Computed values

[PBEsol on HSE06 geometries] 4H-SiC, Cl_C-Va_Si associate, 4H polytype, charge +2, spin 3/2, on the hexagonal site of Si and the quasi-cubic site of C, about Cs symmetry, nucleus: C with 3 Si at 1.84 to 1.85 Å, with the most spin, mean of 3 alike (remark: a state with opposed spins is lower; the ground state is unsure): ¹³C isotropic hyperfine parameter a_iso = 25.6 MHz, dipolar ¹³C hyperfine coupling constant T (A∥ = a_iso + 2T) = 18.9 MHz, net unpaired spin inside the atomic Voronoi polyhedron = 0.673 electrons